DFT results

rev-vdW-DF2 gives the band of the symmetric N-C stretch of CH3 bonded to N (mixed with the rock of CH3 bonded to N; 3 modes per cell) at the reacting site after the step B-O-H* + Hf(NMe2)4 → B-O-Hf(NMe2)3* + HNMe2 (earlier: BCl3 binds at O-H and loses Cl as HCl, then H2O replaces the grafted group's Cl with OH, releasing HCl (twice)) on hydroxylated α-cristobalite SiO₂(101) (single silanols, 4.9 OH/nm²) (lateral cell size 1.6 nm²) (remark: such values missed their lab check in r2SCAN+rVV10; the product may have lower forms) a harmonic wavenumber (intensity-weighted mean) of 943 cm-1.